Computed values

Formula  Space group  Method  Frequency of the lowest Γ-point optical mode (negative values denote imaginary frequencies) [cm^-1]
MnIrCoPb  F-43m  hybrid DFT (HSE06)  133.7
Sc2PdZn  Fm-3m  PET-OMat-S (machine-learned potential)  65.92
ScRuC2  P4/nmm, No. 129  hybrid DFT (HSE06)  89.03
ordered Zn0.5Cd0.5SiAs2  I-4, No. 82  DFT (PBEsol)  56.53
Pd2AuTe6  P-31m, No. 162  PET-OMAD-S (machine-learned potential)  44.85
Sc2Zr2O7  Fd-3m, No. 227  SevenNet-l3i5 (machine-learned potential)  -170.1
Mg2CuAlTe4  I-42m, No. 121  PET-OMat-S (machine-learned potential)  53.11
Fe3PtNi2  P3m1, No. 156  SevenNet-l3i5 (machine-learned potential)  36.82